r2SCAN+D3(BJ) gives Al2SeS [P3m1, no. 156] (+3% biaxial strain in the (0001) plane) a mean atomic volume of 24 Å³/atom.
GGA-PBE gives SnMgSSe [R3m, no. 160] a mean atomic volume of 23 Å³/atom.